Computed values

## MgIrAgIn [P4_2/mmc]
DFT-LDA results
remark: doubtful: it includes the strain energy of another functional's geometry
energy per atom referenced to the F-43m atomic arrangement: 5.638 meV per atom

## AuCuBr6 [R-3]
DFT (PBEsol) results
atomic volume: 25.9 A^3/atom

## MgCdNi4Ga2 [Cmmm], on the lattice of MgCdPt4Ga2
DFT (PBEsol) results
calculated VBM–CBM gap: 0.00 eV

## MgInSnP [P4mm]
BLYP results
density of states within about 0.2 eV of the Fermi energy: 0.361 states/eV per atom
average Fermi velocity: 6.033 10⁵ m/s

## C6H2F4O2 [P2_1/c], biaxial ε_∥ = +2%, (010) plane
r2SCAN+D3(BJ) results
atomic volume: 10.5 A^3/atom

## In2PAs [P4/mmm]
DFT (PBEsol) results
ΔH_f: -0.03 eV atom⁻¹

## strontium copper oxychloride (Sr2CuO2Cl2) [I4/mmm]
DFT-LDA results
density of states within about 0.2 eV of the Fermi energy: 0.126 states/eV per atom

## Sc4In3N7 [I4/mmm], I4/mmm site ordering, fraction of unlike pairs = 38%
DFT (PBEsol) results
calculated direct band gap: 0.489 eV

## silver metasilicate (Ag2SiO3) [P2_12_12_1]
DFT (PBEsol) results
hole effective mass (harmonic mean over directions): 1.656 m_0

## Sr2CuO2ClBr [I4mm]
MACE-MPA-0 (machine-learned potential) results
elastic constant C44: 21.12 GPa
Poisson's ratio (Hill): 0.255
longitudinal wave speed c_L in a polycrystal: 4.339 km s⁻¹
polycrystalline transverse sound velocity: 2.489 km s⁻¹
elastic Debye temperature θ_D: 303.9 K

## HfRhIn5 [P4/mmm]
DFT (PBEsol) results
density of states within about 0.2 eV of the Fermi energy: 0.415 states/eV per atom
G_VRH: 36.62 GPa
aggregate Young's modulus Y (VRH): 97.35 GPa
elastic constant C11: 152.9 GPa
elastic constant C12: 51.13 GPa
elastic constant C13: 74.91 GPa

## Sc2S2Se [Immm], +4.5% shear, axes [001] and [100]
r2SCAN meta-GGA results
calculated VBM–CBM gap: 1.61 eV